First-principles data

Formula & Case & Theory & Remark & Result \\
\hline
W substituting for Al at the coincidence interface of Al3Sc(111) with two sheets of graphene & one solute atom per 0.87 nm², matched at 3:16 surface cells, rotated by 30°, graphene strained by 1.8% and 1.8% & r²SCAN+rVV10 & the same calculation in r2SCAN missed its lab check; an idealized interface, with no sites tried inside the graphene & Rice-Wang strengthening energy per solute atom (positive = strengthening, negative = embrittling), solute remaining on the Al3Sc surface 0.04 eV; ΔW_sep (solute on the Al3Sc fracture surface) 0.01 J m⁻² \\
F at the Σ13 (431) symmetric tilt grain boundary about [-111] in fcc Cu & one solute atom per 0.98 nm² & DFT (PBEsol) & only its sign in r2SCAN was checked against measurements & Rice-Wang strengthening energy per solute atom (positive = strengthening, negative = embrittling), solute left at its as-cleaved site -1.54 eV \\
IrAl(110)/O-terminated α-quartz SiO2(0001) coincidence interface with Cu substituted on Ir sites & one solute atom per 1.27 nm², matched at 10:6 surface cells, rotated by 0°, SiO2 strained by 1.4% and -0.6% & DFT (r2SCAN) & this method missed its lab check; an idealized interface, with no sites tried inside the SiO2; the partner has distorted; the host has moments that may be an artifact; the conductor would break within itself first; the fracture surfaces are metastable; the bare oxygen-rich face may have a lower form & Rice-Wang strengthening energy per solute atom (positive = strengthening, negative = embrittling), solute remaining on the IrAl surface 0.19 eV; ΔW_sep (solute on the IrAl fracture surface) 0.02 J m⁻² \\
Ag substituted for Al at the (211) twin boundary of θ-phase CuAl2 & one solute atom per 0.74 nm² & DFT (r2SCAN) & not checked against measurements & free-surface minus interface segregation energy per solute atom (Rice-Wang, negative = embrittling), with the most stable site on either fracture surface -0.27 eV; ΔW_sep (solute at its lowest-energy fracture-surface site) -0.06 J m⁻²; fracture-surface segregation energy, lowest over the sites of both surfaces, relative to substitutional solute in bulk CuAl2 (negative = attractive) -0.65 eV \\
Cr-segregated Ru(0001)/α-quartz SiO2(0001) coincidence interface, O-terminated & one solute atom per 0.82 nm², matched at 13:4 surface cells, rotated by 13.9°, SiO2 strained by -0.9% and -0.9% & RPBE & the same calculation in r2SCAN missed its lab check; an idealized interface, with no sites tried inside the SiO2; the fracture surfaces are metastable; the bare oxygen-rich face may have a lower form & solute-induced change in the work of separation per solute atom in the Rice-Wang model, solute on the Ru side after fracture (negative = embrittling) 0.68 eV \\
Co substituting for Al at the coincidence interface of Al-terminated θ-CuAl2(001) with Ti(0001) & one solute atom per 1.08 nm², matched at 3:15 surface cells, rotated by 15°, Ti strained by 0.1% and -3.6% & RPBE & the same calculation in r2SCAN missed its lab check; an idealized interface, with no sites tried inside the Ti; the partner has distorted; may depend strongly on the coverage; the interface was relaxed in a higher electronic state; the conductor would break within itself first; the fracture surfaces are metastable & solute-induced change in the work of separation per solute atom in the Rice-Wang model, solute on the Ti side after fracture (negative = embrittling) 0.69 eV \\
Pd at the coincidence interface of Rh(111) with Ti-terminated TiN(111) & one solute atom per 1.00 nm², matched at 16:13 surface cells, rotated by 13.9°, TiN strained by -0.4% and -0.4% & DFT (r2SCAN) & this method missed its lab check; an idealized interface, with no sites tried inside the TiN; the conductor would break within itself first & solute-induced change in the work of separation per solute atom in the Rice-Wang model, solute on the Rh side after fracture (negative = embrittling) -0.30 eV; solute-induced change in work of separation, with the solute on the Rh side after fracture -0.05 J m⁻² \\
Cu in place of Si at the B20 CoSi(001) ∥ O-terminated α-quartz SiO2(0001) coincidence interface & one solute atom per 1.54 nm², matched at 8:7 surface cells, rotated by 0°, SiO2 strained by 2.9% and 1.8% & DFT (r2SCAN) & this method missed its lab check; an idealized interface, with no sites tried inside the SiO2; the partner has distorted; r2SCAN probably overstates its magnetism; the host has moments that may be an artifact; the interface was relaxed in a higher electronic state; the conductor would break within itself first; the fracture surfaces are metastable; the bare oxygen-rich face may have a lower form & Rice-Wang strengthening energy per solute atom (positive = strengthening, negative = embrittling), solute remaining on the CoSi surface -0.45 eV; ΔW_sep (solute on the CoSi fracture surface) -0.05 J m⁻² \\
Co replacing Si at the coincidence heterointerface of the tetragonal polymorph of WSi2, (110) face, and the Ti-terminated (111) face of TiN & one solute atom per 0.71 nm², matched at 4:9 surface cells, rotated by 0.2°, TiN strained by 1.2% and 0.4% & RPBE & the same calculation in r2SCAN missed its lab check; an idealized interface, with no sites tried inside the TiN; the conductor would break within itself first & Rice-Wang strengthening energy per solute atom (positive = strengthening, negative = embrittling), solute remaining on the TiN surface 0.85 eV \\
rhenium at the coincidence-lattice interface of copper (111) with the (0001) face of β-phase Si3N4 & one solute atom per 0.50 nm², matched at 9:1 surface cells, rotated by 0°, Si3N4 strained by -0.3% and -0.3% & DFT (r2SCAN) & this method missed its lab check; an idealized interface, with no sites tried inside the Si3N4; the fracture surfaces are metastable; the conductor would break within itself first; holds only for this coverage, as the guest rebuilds the face; includes a transfer of charge that parted faces wouldn't have & Rice-Wang strengthening energy per solute atom (positive = strengthening, negative = embrittling), solute remaining on the Si3N4 surface -0.32 eV; ΔW_sep (solute on the Si3N4 fracture surface) -0.10 J m⁻² \\
Cu substituting for Si at the (103)[010] symmetric tilt grain boundary in C11b WSi2 & one solute atom per 1.00 nm² & DFT (PBEsol) & not checked against measurements & free-surface minus interface segregation energy per solute atom (Rice-Wang, negative = embrittling), with the most stable site on either fracture surface 0.92 eV \\
Mn substituting for Ti at the coincidence interface of C54 TiSi2(001) with Ti-terminated TiN(111) & one solute atom per 1.38 nm², matched at 7:19 surface cells, rotated by 4.2°, TiN strained by -3.1% and -3.6%, with a the shortest axis and c the longest & RPBE & the same calculation in r2SCAN missed its lab check; an idealized interface, with no sites tried inside the TiN; the host has moments that may be an artifact; the interface was relaxed in a higher electronic state; the conductor would break within itself first & Rice-Wang strengthening energy per solute atom (positive = strengthening, negative = embrittling), solute remaining on the TiN surface 1.44 eV \\
Co impurity at the coincidence-matched Rh(111)/bilayer-graphene heterointerface & one solute atom per 0.81 nm², matched at 13:16 surface cells, rotated by 13.9°, graphene strained by -1.6% and -1.6% & r²SCAN+rVV10 & the same calculation in r2SCAN missed its lab check; an idealized interface, with no sites tried inside the graphene; the host has moments that may be an artifact & segregation-induced change in the ideal work of separation per solute atom left on the graphene side (Rice-Wang, negative = embrittling) 4.17 eV; ΔW_sep per area, solute on the graphene fracture surface 0.83 J m⁻² \\
zinc at the coincidence-lattice interface between Cu(111) and the N-terminated (000-1) face of wurtzite-structure AlN & one solute atom per 0.72 nm², matched at 13:9 surface cells, rotated by 13.9°, AlN strained by -2.2% and -2.2% & RPBE & the same calculation in r2SCAN missed its lab check; an idealized interface, with no sites tried inside the AlN; the cell's two interfaces act on each other across the thin layer; the conductor would break within itself first; the fracture surfaces are metastable; includes a transfer of charge that parted faces wouldn't have & Rice-Wang strengthening energy per solute atom (positive = strengthening, negative = embrittling), solute remaining on the AlN surface -1.32 eV \\
In at the Cu(111)/Ti(0001) coincidence interface & one solute atom per 0.66 nm², matched at 4:3 surface cells, rotated by 30°, Ti strained by -0.6% and -0.6% & DFT (r2SCAN) & this method missed its lab check; an idealized interface, with no sites tried inside the Ti; the conductor would break within itself first & solute-induced change in the work of separation per solute atom in the Rice-Wang model, solute on the Cu side after fracture (negative = embrittling) -1.13 eV; solute-induced change in work of separation, with the solute on the Cu side after fracture -0.27 J m⁻² \\
Al-site Co at the commensurate RuAl(110)/3C-SiC(111) heterointerface, Si-terminated on the SiC side & one solute atom per 1.64 nm², matched at 13:20 surface cells, rotated by 16.1°, SiC strained by 0.8% and -1.3% & DFT (r2SCAN) & this method missed its lab check; an idealized interface, with no sites tried inside the SiC; includes a transfer of charge that parted faces wouldn't have & Rice-Wang strengthening energy per solute atom (positive = strengthening, negative = embrittling), solute remaining on the SiC surface 2.29 eV; ΔW_sep (solute on the SiC fracture surface) 0.22 J m⁻² \\
copper substituting for cobalt at the Σ3 (112)[1-10] symmetric tilt grain boundary in fluorite CoSi2 & one solute atom per 1.04 nm² & DFT (r2SCAN) & not checked against measurements; the fracture surfaces are metastable & free-surface minus interface segregation energy per solute atom (Rice-Wang, negative = embrittling), with the most stable site on either fracture surface -1.23 eV; ΔW_sep (solute at its lowest-energy fracture-surface site) -0.19 J m⁻²; fracture-surface segregation energy, lowest over the sites of both surfaces, relative to substitutional solute in bulk CoSi2 (negative = attractive) -1.43 eV \\
Ru substituting for Sc at the coincidence interface of Al3Sc(111) with Ti(0001) & one solute atom per 0.87 nm², matched at 1:4 surface cells, rotated by 0°, Ti strained by -1.6% and -1.6% & RPBE & the same calculation in r2SCAN missed its lab check; an idealized interface, with no sites tried inside the Ti; the conductor would break within itself first & solute-induced change in the work of separation per solute atom in the Rice-Wang model, solute on the Ti side after fracture (negative = embrittling) 2.10 eV \\
Mg at the coincidence interface of Ru(0001) with β-Si3N4(0001) & one solute atom per 1.58 nm², matched at 25:3 surface cells, rotated by 30°, Si3N4 strained by 2.6% and 2.6% & DFT (PBEsol) & the same calculation in r2SCAN missed its lab check; an idealized interface, with no sites tried inside the Si3N4; the fracture surfaces are metastable; includes a transfer of charge that parted faces wouldn't have & Rice-Wang strengthening energy per solute atom (positive = strengthening, negative = embrittling), solute remaining on the Si3N4 surface -0.33 eV \\
Si at the Σ19 symmetric tilt grain boundary of bcc W with boundary plane (116) and tilt axis [1-10] & one solute atom per 0.62 nm² & DFT (PBEsol) & only its sign in r2SCAN was checked against measurements & Rice-Wang strengthening energy per solute atom (positive = strengthening, negative = embrittling), solute left at its as-cleaved site -0.42 eV \\
Co substituting for Si at the (101) twin boundary in MnP-type NiSi & one solute atom per 1.01 nm² & DFT (r2SCAN) & not checked against measurements; the fracture surfaces are metastable & free-surface minus interface segregation energy per solute atom (Rice-Wang, negative = embrittling), with the most stable site on either fracture surface -0.63 eV; ΔW_sep (solute at its lowest-energy fracture-surface site) -0.10 J m⁻²; fracture-surface segregation energy, lowest over the sites of both surfaces, relative to substitutional solute in bulk NiSi (negative = attractive) -0.70 eV \\
TaN (WC-type), (10-12) twin boundary, Cl on N site & one solute atom per 0.69 nm² & DFT (r2SCAN) & not checked against measurements & free-surface minus interface segregation energy per solute atom (Rice-Wang, negative = embrittling), with the most stable site on either fracture surface -4.22 eV; ΔW_sep (solute at its lowest-energy fracture-surface site) -0.98 J m⁻²; fracture-surface segregation energy, lowest over the sites of both surfaces, relative to substitutional solute in bulk TaN (negative = attractive) -6.88 eV \\
Pt at the Σ5 (210)[001] symmetric tilt grain boundary in bcc Mo & one solute atom per 0.89 nm² & DFT (r2SCAN) & only its sign was checked against measurements; the fracture surfaces are metastable & free-surface minus interface segregation energy per solute atom (Rice-Wang, negative = embrittling), with the most stable site on either fracture surface -0.69 eV; ΔW_sep (solute at its lowest-energy fracture-surface site) -0.12 J m⁻² \\
Be at the Mo(001)/TiN(001) coincidence interface & one solute atom per 0.79 nm², matched at 8:9 surface cells, rotated by 45°, TiN strained by -0.7% and -0.7% & DFT (r2SCAN) & this method missed its lab check; an idealized interface, with no sites tried inside the TiN & solute-induced change in the work of separation per solute atom in the Rice-Wang model, solute on the Mo side after fracture (negative = embrittling) 0.55 eV; solute-induced change in work of separation, with the solute on the Mo side after fracture 0.11 J m⁻² \\
Ru substituting for Al at the coincidence interface of NiAl(110) with bcc Ta(110) & one solute atom per 0.70 nm², matched at 2:3 surface cells, rotated by 0°, Ta strained by 0.1% and 0.1% & DFT (PBEsol) & the same calculation in r2SCAN missed its lab check; an idealized interface, with no sites tried inside the Ta; the conductor would break within itself first & solute-induced change in the work of separation per solute atom in the Rice-Wang model, solute on the Ta side after fracture (negative = embrittling) 1.74 eV \\
Cu at the Σ3 (111)[1-10] symmetric tilt grain boundary in bcc Ta & one solute atom per 0.76 nm² & DFT (PBEsol) & only its sign in r2SCAN was checked against measurements & Rice-Wang strengthening energy per solute atom (positive = strengthening, negative = embrittling), solute left at its as-cleaved site 0.38 eV \\
substitutional Mg on the Co site at the coincidence-site interface of Si-terminated CoSi2(111) and N-terminated WC-structured TaN(0001) & one solute atom per 0.86 nm², matched at 7:12 surface cells, rotated by 10.9°, TaN strained by -2.2% and -2.2% & DFT (r2SCAN) & this method missed its lab check; an idealized interface, with no sites tried inside the TaN; may depend strongly on the coverage; a lower structure may exist; the clean interface may be only metastable; the conductor would break within itself first; the fracture surfaces are metastable & Rice-Wang strengthening energy per solute atom (positive = strengthening, negative = embrittling), solute remaining on the TaN surface -1.05 eV; ΔW_sep (solute on the TaN fracture surface) -0.20 J m⁻² \\
Mg substitution for Ti at the (131) TB of C54 TiSi2 & one solute atom per 0.73 nm², with a the shortest axis and c the longest & RPBE & not checked against measurements; may depend strongly on the coverage & free-surface minus interface segregation energy per solute atom (Rice-Wang, negative = embrittling), with the most stable site on either fracture surface -1.63 eV \\
Mn_Si substitutional defect at the Σ5 (210)[001] symmetric tilt GB in NiSi2 (fluorite) & one solute atom per 1.30 nm² & RPBE & not checked against measurements; the cut leaves faces that lie above the crystal's plain ones & free-surface minus interface segregation energy per solute atom (Rice-Wang, negative = embrittling), with the most stable site on either fracture surface 0.19 eV \\
Ti substituting for Sc at the coincidence interface of Al3Sc(111) with N-terminated TiN(111) & one solute atom per 0.87 nm², matched at 1:4 surface cells, rotated by 0°, TiN strained by -3.4% and -3.4% & DFT (r2SCAN) & this method missed its lab check; an idealized interface, with no sites tried inside the TiN; the conductor would break within itself first & Rice-Wang strengthening energy per solute atom (positive = strengthening, negative = embrittling), solute remaining on the TiN surface -2.08 eV; ΔW_sep (solute on the TiN fracture surface) -0.38 J m⁻² \\
F at the (11-23)[1-100] symmetric tilt grain boundary of hcp Ru & one solute atom per 0.83 nm² & DFT (r2SCAN) & only its sign was checked against measurements; the host has moments that may be an artifact & free-surface minus interface segregation energy per solute atom (Rice-Wang, negative = embrittling), with the most stable site on either fracture surface -3.54 eV; ΔW_sep (solute at its lowest-energy fracture-surface site) -0.69 J m⁻² \\
interstitial B at the coincidence interface of tetragonal MoSi2(110) with N-terminated wurtzite AlN(000-1) & one solute atom per 0.71 nm², matched at 4:9 surface cells, rotated by 0.1°, AlN strained by -2.8% and -3.1% & RPBE & the same calculation in r2SCAN missed its lab check; an idealized interface, with no sites tried inside the AlN; the fracture surfaces are metastable; the conductor would break within itself first & Rice-Wang strengthening energy per solute atom (positive = strengthening, negative = embrittling), solute remaining on the MoSi2 surface -0.46 eV \\